Computed values

[r2SCAN+rVV10] CrO2(110) (P42/mnm) on top of Mo3B2(100) (P4/mbm): work of separation W_sep = 4.58 J/m², closest atomic contact across the interface = 1.37 angstrom, contact potential difference Φ(film) − Φ(substrate) = 1.58 eV
[r2SCAN+rVV10 with HSE06 band edges] WSSe monolayer (Se side down) supported on HfN(100) (remark: this method failed a lab check: a barrier's change between two contacts, against spectra): n-type Schottky barrier height = 0.349 eV, p-type Schottky barrier height = 1.58 eV